Simulation summary

DFT-r2SCAN predicts that an O atom (bonded to 1 Ga and 2 Zn; 1.52 Å from the defect) at interstitial H (charge +1; as a hydroxyl; nearest metals Ga at 2.2 Å, Ga at 2.4 Å, Zn at 2.5 Å, Zn at 2.7 Å and Zn at 2.9 Å) in Ga-Zn-O in the amorphous phase (Ga:Zn at. ratio 1:2) (remark: such values missed their lab check; a learned potential made the glass) has a quadrupole coupling C_Q of ¹⁷O of -3.86 MHz and a field-gradient asymmetry η of 0.24.
harmonic transition-state theory on r²SCAN+rVV10//rev-vdW-DF2 predicts that the dissociation of adsorbed SiH2Br2 to adsorbed SiH2Br and Br on Sc/Si-terminated ScSi(010) (unit cell with c < a < b) (remark: the same calculation in rev-vdW-DF2 missed its lab check on barriers; a bond is so stretched that an adsorbate may be little more than its pieces; it probably has a faster way to split; no saddle was found on the path) has a log10 of the backward rate constant in s⁻¹ (300 °C, per site at unit coverages) of 5.9.
r²SCAN+rVV10 gives HfO2:Nd (Pca2₁, 6.25% cation-site substitution, 1.56% of O sites vacant for charge balance) (biaxially strained (0%) (111) film, single Hf30Nd2O63 SQS, coherent polarization reversal through the tetragonal structure) (remark: not checked against measurements; the tetragonal structure is distorted) a switching barrier of 67.8 meV per formula unit, an energy of the reversed state relative to the start, with the dopants left in place of 36.6 meV per formula unit, a spontaneous polarization (half the charge switched along c) of 48.7 μC/cm² and a spontaneous polarization (normal to the film) of 28.3 μC/cm².
DFT-r2SCAN gives an O atom (bonded to 2 Ga and 1 Zn; 3.11 Å from the defect) at interstitial H (charge +1; as a hydroxyl; nearest metals Ga at 2.4 Å, Zn at 2.6 Å, Ga at 2.6 Å, Zn at 3.1 Å and Ga at 3.1 Å) in Ga-Zn-O in the amorphous phase (Ga:Zn at. ratio 5:1) (remark: such values missed their lab check; a learned potential made the glass; includes a lasting rearrangement of the glass) a quadrupole coupling C_Q of ¹⁷O of 6.02 MHz and a field-gradient asymmetry η of 0.57.
HSE06 ΔSCF on r²SCAN+rVV10 geometries gives an N atom (in a molecule with no bond to the surface; bonded to C and W; one of 2 alike) of intact adsorbed W(NtBu)2(NMe2)2 on β-Si3N4 (0001) with surface densities of 6.0 nm⁻² for NH2 and 6.0 nm⁻² for NH (coverage 0.67 × 10¹⁴ cm⁻²) (remark: not checked against measurements) a core-level N 1s binding-energy shift (relative to N bonded to C and W in gaseous W(NtBu)2(NMe2)2) of -0.72 eV.
DD-PBE0 on HSE06 geometries predicts that Ca incorporated on the Al sublattice complexed with Si incorporated on the Al sublattice (Ca_{Al}–Si_{Al}) in alpha-Al2O3 (charge +1, spin 1/2, about C1 symmetry, nucleus: O with 3 Al at 1.86 to 1.94 Å, 1 O at 2.12 Å and 1 Ca at 2.13 Å, 2.12 Å from the atom with the most spin) has an isotropic ¹⁷O hyperfine coupling a of -77.0 MHz, an axial ¹⁷O hyperfine coupling b (A∥ = a + 2b) of -72.1 MHz, a quadrupole coupling eQVzz/h of ¹⁷O of -6.65 MHz and a net spin on the atom (in its Voronoi cell) of 0.427 electrons.
PBEsol ΔSCF on r²SCAN+rVV10 geometries gives a Si atom (bonded to 2 Cl, and to O of the surface) of intact adsorbed SiCl2 on (0001) surface of α-quartz (SiO2) with 9.7 geminal silanol groups per nm² (coverage 0.70 × 10¹⁴ cm⁻²) (remark: not checked against measurements) a core-level Si 2p3/2 binding-energy shift (relative to Si bonded to 2 Cl in gaseous SiCl2) of -1.61 eV.
r²SCAN ΔSCF predicts that an O atom (neighbours Zn at 1.95 Å (which has 4 O), Zn at 1.99 Å (3 O), In at 2.11 Å (5 O), In at 2.34 Å (6 O); 2.7 Å from the defect) at an O vacancy holding two H (charge 0; as two H on metals; the missing O was bonded to 1 In and 3 Zn; nearest metals Zn at 1.9 Å, Zn at 2.0 Å, In at 2.1 Å, Zn at 2.7 Å and Zn at 2.9 Å) in amorphous In-Zn oxide (In:Zn = 1:2) (remark: not checked against measurements; a learned potential made the glass) has a core-level O 1s binding-energy shift (relative to its element's mean in the defect-free film) of 0.61 eV.
r²SCAN+rVV10 gives a Pca2_1 ZrO2 (111) slab in vacuum (6 cation layers) (polar axis c, with 1 × (OH⁻ added on the positive face and H⁺ added on the negative face), doped with 2 N for O and 1 O vacancy per 46 Å² cell, dopants in the outermost cation layer at the polarization's negative face) (remark: not checked against measurements; includes a lasting rearrangement of the host) a mean change on doping in the bond vectors of cation layer 1 (counted from the polarization's positive face) of 0.01 Å, a mean change on doping in the bond vectors of cation layer 2 (counted from the polarization's positive face) of 0.01 Å, a mean change on doping in the bond vectors of cation layer 3 (counted from the polarization's positive face) of 0.01 Å, a mean change on doping in the bond vectors of cation layer 4 (counted from the polarization's positive face) of 0.02 Å, a mean change on doping in the bond vectors of cation layer 5 (counted from the polarization's positive face) of 0.10 Å and a mean change on doping in the bond vectors of cation layer 6 (counted from the polarization's positive face) of 0.55 Å.
DFT-r2SCAN predicts that Ge on Si's site next to interstitial C in diamond cubic Si (Fd-3m) (net spin 1 μB at charge +1 and 0 μB at charge 0) (remark: such energies were too low in their lab check) has a vertical emission energy if radiative (electron capture at charge +1) of 0.56 eV, a vertical photoionization energy (electron release from charge 0) of 0.73 eV and a vertical photoionization energy (hole release from charge +1) of 0.21 eV.
transition-state theory on RPBE with r²SCAN+rVV10's prefactor predicts that an isolated W atom adsorbed on Ru(0001) covered by two pseudomorphic Re overlayers (remark: not checked against measurements; the added element's arrangement is assumed) has a rate per path of hopping in the easiest direction (25 °C) of 290000 s⁻¹, a rate per path of hopping in the easiest direction (100 °C) of 6.9e+06 s⁻¹, a rate per path of hopping in the easiest direction (250 °C) of 2.6e+08 s⁻¹ and a rate per path of hopping in the easiest direction (400 °C) of 1.9e+09 s⁻¹.
RPBE gives substitutional B complexed with substitutional P (B_{Ge}–P_{Ge}) in diamond-cubic Ge (Fd-3m) (at the measured lattice, charge 0, C3v symmetry, local vibrational mode: the 2nd highest of 4, mainly a stretch of P-B) a harmonic wavenumber (64-site cell, one k-point) of 522 cm-1.